Computed values

r²SCAN with a full core hole gives an O atom (neighbours Ga at 1.81 Å (which has 4 O), Zn at 1.92 Å (4 O), In at 2.17 Å (4 O); 3.32 Å from the defect) at an O vacancy (charge 0; the missing O was bonded to 2 In and 1 Ga; nearest metals In at 1.5 Å, Ga at 1.7 Å, In at 2.5 Å, Zn at 3.2 Å and In at 3.5 Å) in a-InGaZnO₄ (low density, 5.53 g/cc) (1 eV broadening, energy scale calibrated to ZnO's measured peak) (remark: not checked against measurements; a learned potential made the glass) an O K-edge absorption cross section at the 1st of 3 peaks of 1.07 Mb, an O K-edge absorption cross section at the 2nd of 3 peaks of 0.59 Mb and an absolute height of the 3rd of 3 oxygen K-edge absorption peaks of 0.53 Mb.